DFT results

Formula; Symmetry; Theory; Remark; E_form [eV atom⁻¹]
HfTi₂C₂N; No. 164; TPSS; doubtful: it includes the strain energy of another functional's geometry; -1.29
ordered KTa₀.₅Nb₀.₅O₃; No. 123; DFT (PBE); doubtful: it includes the strain energy of another functional's geometry; -2.60